Simulation summary

orthorhombic lead sulphite [Pnma, orthorhombic]
functional: r2SCAN
compression modulus: 59 GPa

cubic ZrIrPdGa [F-43m, cubic]
functional: r2SCAN
CIE 1976 lightness: 70
CIELAB a*: 4
CIE b*: 1
chroma C*: 4

rhombohedral Sr2Cu6Al3 [R-3c, rhombohedral]
functional: r2SCAN
R(450 nm): 49 %
R(550 nm): 63 %
R(633 nm): 64 %
R(650 nm): 64 %

hexagonal LaRh6SiAs3 [P-6m2, hexagonal]
functional: r2SCAN
electric field gradient (EFG) Vzz at lanthanum nuclei: -3.38 ×10²¹ V/m²
η of the EFG at La: 0.00
absolute value of eQV_zz/h at the lanthanum nucleus: 16.8 MHz
highest-frequency La NQR line: 3.61 MHz
electric field gradient (EFG) Vzz at silicon nuclei: -0.19 ×10²¹ V/m²
η of the EFG at Si: 0.00

monoclinic C10H8CoN2S2 [C2/c, monoclinic]
functional: r2SCAN+rVV10
elastic modulus c44: 4.5 GPa
elastic modulus c55: 4.1 GPa
elastic modulus c66: 27.9 GPa
elastic modulus c15: 3.2 GPa
elastic modulus c25: 2.8 GPa
elastic modulus c35: 2.3 GPa

orthorhombic Ca2MgBi2 [Ibam, orthorhombic]
functional: r2SCAN+rVV10
mh* (∥ c): 0.29 mₑ
b-axis hole effective mass: 0.40 mₑ
a-axis hole mass mh,a: 1.2 mₑ

NbV2S6 [C2/m]
functional: r2SCAN+rVV10
worst-axis resistivity scaling figure of merit ρ0 × λ: 196 ×10⁻¹⁶ Ω m²
transport spin polarization: -23 %

hexagonal MgAu2Al [P63/mmc, hexagonal]
functional: r2SCAN
absolute value of eQV_zz/h at the aluminum nucleus: 16.2 MHz
highest-frequency Al NQR line: 4.86 MHz